Cd4HgZnS6 in P3m1, no. 156 by PET-OMAD-S (machine-learned potential) → volume 23.9 Å³ per atom
MoCu2 in I4/mmm, no. 139 by r²SCAN → bulk modulus 199 GPa
RbCaRhF6 in F-43m, no. 216 by r²SCAN → electron effective mass 1.83 electron masses
Li3BiO4 in I-43m, no. 217 by r²SCAN → volume 10.2 Å³ per atom
Ni5Al2In in Cmmm by PET-OMat-S (machine-learned potential) (remark: without LO-TO splitting) → highest zone-center phonon 310 cm⁻¹
Ag3Cd2AsO6 in C2/m, no. 12 by MACE-MPA-0 (machine-learned potential) → lowest optical phonon at the zone centre (negative if imaginary) 36.36 cm⁻¹
Zr3Rh2Ga4 in P-6, at 16 GPa by rVV10 → volume 16.1 Å³ per atom
Rb4CuAu3O8 in Cm, no. 8, at a pressure of 1 GPa by GGA-PBEsol → volume 20.1 Å³ per atom